Computed values

Q: What does r2SCAN meta-GGA give for Ir3RuSc4 (I4/mmm, no. 139)?
A: The scandium 3d occupation number per atom is 1.9, the E_F-referenced center of mass of the occupied Sc 3d partial DOS is -2.45 eV, the ruthenium 4d occupation number per atom is 7.5, the E_F-referenced center of mass of the occupied Ru 4d partial DOS is -1.83 eV, the iridium 5d occupation number per atom is 8.1 and the E_F-referenced center of mass of the occupied Ir 5d partial DOS is -2.77 eV.

Q: What does r²SCAN shifted to the HSE06 gap give for HoK3O6Pr2 (C2/m, no. 12)?
A: The refractive index along c* at a wavelength of 589 nm is 1.80, the real part of the refractive index for E ∥ a at 589 nm is 1.90 and the refractive index for 589 nm light polarised parallel to the b-axis is 1.90.

Task: estimate the HSE06 hybrid DFT result for Cl5CuFr2 (I4mm, no. 107).
Answer: calculated bandgap energy 1.07 eV

Q: What does r²SCAN+U shifted to the HSE06 gap give for CaGe2NiO6 (P2_1/c, no. 14)?
A: The long-wavelength index of refraction is 1.84, the ε_inf is 3.39, the refractive index at 589 nm is 1.87, the double refraction at long wavelengths is 0.028, the Δn(589 nm) is 0.030 and the Abbe no. is 43.